Calculated properties

| Formula | Case | Functional | Remark | Size of the largest atomic moment that opposes the main one (in its PAW sphere) [μB] | Size of the largest atomic moment (in its PAW sphere) [μB] |
|---|---|---|---|---|---|
| one H2 molecule on free-standing graphene with a six-atom hole (one ring) | in its physisorption well | RPBE-D3(0) on r2SCAN+rVV10 geometries | the molecule can also react with the sheet | 0.52 | 0.52 |
| single Cl atom on a freestanding h-BN monolayer with one B vacancy | where it lands | rev-vdW-DF2 on r2SCAN+rVV10 geometries | - | 0.52 | 0.52 |
| one Se atom on free-standing graphene with a six-atom hole (one ring) | where it lands | r2SCAN+rVV10 | - | 0.57 | 0.57 |
| isolated Kr atom on a free-standing pristine graphene sheet | at the transition state for passing through | HSE06-D3(BJ) on r2SCAN+rVV10 geometries | bonds of the sheet break open | 0.22 | 0.53 |